DFT results

We ran HSE06 hybrid DFT on Pr$_2$CuO$_4$ (Cmce) (remark: 4f levels left out) and found that its theoretical E$_g$ is 3.3 eV.
We ran DD-r2SCANH with spin-orbit coupling on Ge$_5$Te$_2$S$_8$ (I$\bar{4}$) and found that its theoretical E$_g$ is 2.9 eV.
We ran HSE06 hybrid DFT on NaAgAuTaO$_4$ (P2/c) and found that its theoretical E$_g$ is 2.8 eV.
When Li$_3$In$_3$SiTe$_4$Se$_4$ (P$\bar{4}$) is calculated with HSE06 hybrid DFT, the theoretical E$_g$ is 2.8 eV.
We ran r2SCAN+U on CsCoSiO$_4$ (Pna2$_1$) and found that its theoretical E$_g$ is 1.6 eV.
We ran HSEsol on In$_8$Ga$_{24}$BiP$_{31}$ (R3m) and found that its theoretical E$_g$ is 1.8 eV.
When Hf$_2$GaN (P6$_3$/mmc) is calculated with HSE06 hybrid DFT, the theoretical E$_g$ is 0.0 eV.
We ran HSE06 hybrid DFT on Na$_2$BaCuGaSi$_3$ (Pmn2$_1$) and found that its theoretical E$_g$ is 0.6 eV.
We ran r2SCAN meta-GGA on Ti$_{28}$Au$_{12}$Si$_2$C$_{21}$ (P1) and found that its theoretical E$_g$ is 0.0 eV.
We ran r2SCAN+rVV10 on InAl$_2$As$_3$ (Cc) and found that its theoretical E$_g$ is 1.7 eV.
When GaVO$_4$ (P$\bar{1}$) is calculated with r2SCAN meta-GGA, the theoretical E$_g$ is 3.5 eV.
We ran HSE06 hybrid DFT on LiMgScTeO6 (P1) and found that its theoretical E$_g$ is 5.3 eV.
When Na$_2$Hf(BO$_3$)$_2$ (R$\bar{3}$) is calculated with HSE06 hybrid DFT, the theoretical E$_g$ is 6.7 eV.
When Li$_2$MgBr$_4$ (Cmmm) is calculated with DD-r2SCANH with spin-orbit coupling, the theoretical E$_g$ is 7.2 eV.
We ran HSE06 hybrid DFT on TiV2O7 (C2/m) and found that its theoretical E$_g$ is 2.6 eV.
When Ca$_6$SnO$_8$ (Fm$\bar{3}$m) is calculated with r2SCANh, the theoretical E$_g$ is 4.8 eV.
We ran r2SCAN meta-GGA on CsAlGeO$_4$ (Pna2$_1$) and found that its theoretical E$_g$ is 4.6 eV.
When Zn$_{47}$Cr$_{15}$Sn$_2$N$_{64}$ (Cm) is calculated with r2SCAN meta-GGA, the theoretical E$_g$ is 1.2 eV.
As measured, Sc2S3 (Fddd) has a band gap of 2.8 eV. When Sc2S3 (Pnma) is calculated with HSE06 hybrid DFT, the theoretical E$_g$ is 1.1 eV.
When stannite-type Cu$_2$CdSiTe$_4$ is calculated with HSEsol, the theoretical E$_g$ is 1.3 eV.
When Hf$_3$AsN$_3$ (P4$_2$/mnm) is calculated with HSE06 hybrid DFT, the theoretical E$_g$ is 0.1 eV.
We ran r2SCAN meta-GGA on Cu$_6$Al$_{19}$Se$_{32}$ (P$\bar{4}$2m) and found that its theoretical E$_g$ is 0.0 eV.
When Na$_2$Y$_2$B$_2$TeO$_{10}$ (P2$_1$/c) is calculated with r2SCAN meta-GGA, the theoretical E$_g$ is 3.9 eV.
When EuCd$_7$Zn$_8$Te$_8$Se$_8$ (R3m) is calculated with HSE06 hybrid DFT, the theoretical E$_g$ is 1.3 eV.